Simulation summary

With rev-vdW-DF2 on r2SCAN+rVV10 geometries, we obtain for one Kr atom in GeS2 in the amorphous state (remark: not checked against measurements; a learned potential made the glass) a solution energy at the most stable site (relative to the free gas, negative if bound, median of 5 cells) of -0.18 eV.

With PBE0-D3(BJ) on r2SCAN+rVV10 geometries, we obtain for one N2 molecule in As2Se3 in the amorphous state (remark: not checked against measurements; a learned potential made the glass) a solution energy at the most stable site (relative to the free gas, negative if bound, median of 5 cells) of -0.19 eV.

With r2SCAN on r2SCAN+rVV10 geometries, we obtain for one HF molecule in silicon-rich amorphous SiN:H containing 13 at.% hydrogen (modeled as Si52N56H16) (remark: not checked against measurements; the glass is a bond-switching model; for the intact gas, which may also react with the glass) a solution energy at the most stable site (relative to the free gas, negative if bound, median of 5 cells) of -0.49 eV.